{"compound": "Li2CO3", "space_group": "C2/m", "method": "GGA-PBE", "remark": "doubtful", "hole mass (harmonic mean over directions) [m_e]": 2.551}
{"compound": "ordered Sn0.5Ge0.5Sb2S4", "space_group": "No. 12", "method": "rVV10", "hole mass (harmonic mean over directions) [m_e]": 0.337}
{"compound": "NaLiPdH4", "space_group": "No. 119", "method": "LDA", "remark": "doubtful", "hole mass (harmonic mean over directions) [m_e]": 1.575}
{"compound": "10H-zinc sulfide", "system": "-1.5% uniaxial strain along [11-20]", "method": "LDA", "hole mass (harmonic mean over directions) [m_e]": 0.389, "measured": "unstrained ZnS (phase not stated): hole mass = 0.58 m_e"}
{"compound": "ordered Hf0.5Ti0.5PtS4", "space_group": "No. 12", "method": "TASK", "hole mass (harmonic mean over directions) [m_e]": 0.631}
{"compound": "OsSbS", "space_group": "No. 14", "method": "LDA", "hole mass (harmonic mean over directions) [m_e]": 0.542}
{"compound": "K2SeBr3I3", "space_group": "No. 160", "method": "GGA-PBEsol", "hole mass (harmonic mean over directions) [m_e]": 0.812}
{"compound": "In2GaSc3N6", "space_group": "No. 8", "method": "GGA-PBE", "hole mass (harmonic mean over directions) [m_e]": 1.084}
{"compound": "lithium niobate", "space_group": "No. 221", "method": "r²SCAN", "remark": "doubtful", "hole mass (harmonic mean over directions) [m_e]": 1.600}
{"compound": "Ga2AlAs3", "space_group": "P3m1", "system": "-1.5% biaxial strain in the (0001) plane", "method": "rSCAN", "hole mass (harmonic mean over directions) [m_e]": 0.177}
{"compound": "Sr3HfTi2O9", "space_group": "No. 123", "method": "r²SCAN", "remark": "doubtful", "hole mass (harmonic mean over directions) [m_e]": 1.633}
{"compound": "CsInTi2O6", "space_group": "I-42m", "system": "at 4 GPa", "method": "PW91", "remark": "doubtful", "hole mass (harmonic mean over directions) [m_e]": 1.367}
{"compound": "Y3AlO6", "space_group": "No. 146", "method": "GGA-PBE", "remark": "doubtful", "hole mass (harmonic mean over directions) [m_e]": 2.170}
{"compound": "2H-silicon carbide", "system": "-1.5% uniaxial strain along [0001], other dimensions held", "method": "rSCAN", "hole mass (harmonic mean over directions) [m_e]": 0.586, "measured": "unstrained SiC (4H, P63mc): hole mass = 1 m_e (300 K)"}
{"compound": "Lu2F3Cl3", "space_group": "No. 187", "method": "GGA-PBEsol", "remark": "doubtful", "hole mass (harmonic mean over directions) [m_e]": 1.020}
{"compound": "cubic perovskite calcium hafnate", "space_group": "No. 221", "method": "GGA-PBEsol", "remark": "doubtful", "hole mass (harmonic mean over directions) [m_e]": 1.232}
{"compound": "BiSc3N4", "space_group": "No. 12", "method": "GGA-PBEsol", "hole mass (harmonic mean over directions) [m_e]": 0.403}
{"compound": "β-lithium phosphate", "space_group": "No. 31", "system": "+1.6% uniaxial strain along [001]", "method": "GGA-PBE", "hole mass (harmonic mean over directions) [m_e]": 3.416, "energy relative to the unstrained cell [meV/atom]": 0.779, "uniaxial stress, positive in tension [GPa]": 1.927}
{"compound": "Zn3SeTe2", "space_group": "C222", "method": "GGA-PBE", "remark": "doubtful: the gap is so narrow that the bands may be inverted", "hole mass (harmonic mean over directions) [m_e]": 0.274}
{"compound": "PbSiP2", "space_group": "No. 156", "method": "GGA-PBE", "remark": "doubtful: the gap is so narrow that the bands may be inverted", "hole mass (harmonic mean over directions) [m_e]": 0.439}
{"compound": "ordered Mg0.25Zn0.75O", "space_group": "No. 9", "system": "-3% biaxial strain in the (001) plane", "method": "r²SCAN", "hole mass (harmonic mean over directions) [m_e]": 0.807, "energy relative to the unstrained cell [meV/atom]": 12.23, "mean in-plane stress, positive in tension [GPa]": -5.261}
{"compound": "BiSbSe2Te", "space_group": "No. 160", "method": "LDA", "remark": "doubtful: the gap is so narrow that the bands may be inverted", "hole mass (harmonic mean over directions) [m_e]": 0.068}
{"compound": "NaLaSn2O6", "space_group": "No. 225", "method": "LDA", "remark": "doubtful", "hole mass (harmonic mean over directions) [m_e]": 1.138}
{"compound": "ordered Pb4CdS2.5Te2.5", "space_group": "No. 8", "system": "-1% uniaxial strain along [100]", "method": "GGA-PBE", "remark": "doubtful", "hole mass (harmonic mean over directions) [m_e]": 0.552}